When beta-tetrathiafulvalene (C6H4S4) (1.5 GPa) is calculated with MGGAC, the hole mass (harmonic mean over directions) is 1.976 m_e.
When monoclinic Bi2In8Ag (space group C2/m) ((100) plane strained biaxially by -3.6%) is calculated with PBEsol, the longest distance from Bi to its first shell of neighbours is 3.783 Å and the strain normal to the (100) plane is 7.562 %.
We ran BEEF-vdW on tetragonal ZnPt2Cr (space group P4/mmm) and found that its density of states within about 0.4 eV of the Fermi level is 0.700 states/eV per atom and its largest spin moment on one atom is 2.651 μB.
When MgZn2InGaO6 (space group Pm) is calculated with r2SCAN, the shortest distance from In to its first shell of neighbours is 1.995 Å and the longest distance from In to its first shell of neighbours is 2.240 Å.
We ran r2SCAN on rhombohedral Ti2WZr2C5 (space group R-3m) (8 GPa) and found that its lattice constant a is 3.142 Å, its lattice constant c is 77.04 Å, its density is 7.898 g/cm³, its mean distance to the nearest neighbour is 2.198 Å, its shortest distance from W to its first shell of neighbours is 2.176 Å and its longest distance from W to its first shell of neighbours is 2.183 Å.
We ran TPSS on SnMo2Se8 (space group P-3m1) and found that its density of states within about 0.4 eV of the Fermi level is 0.538 states/eV per atom.
We ran MACE-MPA-0 (machine-learned potential) on trigonal Ti5ZrC4 (space group P3m1) (remark: without LO-TO splitting) and found that its highest zone-center phonon is 630 cm⁻¹.
We ran PET-OMAD-S (machine-learned potential) on rhombohedral Mo2VTi2 (space group R-3m) and found that its lowest optical phonon at the zone centre (negative if imaginary) is 169.8 cm⁻¹.